Calculated properties

Formula	Symmetry	System	Method	Energy of cohesion [eV atom⁻¹]
Cs2AlH5	P4/mmm	-	AFQMC	2.430
MgInAsSe	R3m	-	AFQMC	3.288
InNF	C2/m	-	AFQMC	3.939
Si4AsN3O2	P1	P1 order with 54% unlike pairs	AFQMC	5.582
copper aluminium disulphide	R-3m	-	AFQMC	4.223
CClN	I4mm	-	AFQMC	4.218
AlAsS4	I-4	-	AFQMC	3.664
CO2	P42/mnm	started as P42/mnm	AFQMC	5.688
LiGaSe2	P-4m2	-	AFQMC	3.504
InSbSe3	P3m1	-	AFQMC	3.108
GeH2Cl2	C2/m	-	AFQMC	2.763
PbSnS2	Amm2	-	AFQMC	3.734
LiAgAlInS4	I-4	-	AFQMC	3.899
CsHSe	P21/m	-	AFQMC	2.772